Computed values

| compound | system | functional | remark | stable charge state at the VBM of amorphous InGa₃Zn₂O₈ [e] | charge state of lowest formation energy at the conduction band minimum of amorphous InGa₃Zn₂O₈ [e] |
|---|---|---|---|---|---|
| interstitial oxygen near the interface between amorphous HfO₂ and the underlying amorphous InGa₃Zn₂O₈ | inside the amorphous HfO₂ film, 3.4 Å off interface 2, +2 state bonded to 2 hafnium and 1 oxygen, -2 state bonded to 3 hafnium | TASK | one site in one model; shallow levels aren't counted; includes a wider rearrangement of the stack; the defect moves or rebonds away from this site; its depth differs with its charge | 1 | -2 |